| crystal | symmetry | method | direction-averaged hole mass [m0] | measured |
|---|---|---|---|---|
| monoclinic KSbS2 | C2/c, #15 | r²SCAN, averaged at 300 K, over all directions | 1.02 | - |
| Ga3AlO6 | R-3 | r²SCAN+rVV10, averaged at 300 K | 4.04 | - |
| rhombohedral GeTe | - | r²SCAN, without spin-orbit coupling, averaged at 300 K, over all directions | 0.16 | hole mass 0.3 m_e (2e+20 carriers per cm³, density-of-states) |
| monoclinic ordered CdGeAs0.5P1.5 | C2, #5 | r²SCAN, without spin-orbit coupling, averaged at 300 K, over all directions | 0.30 | - |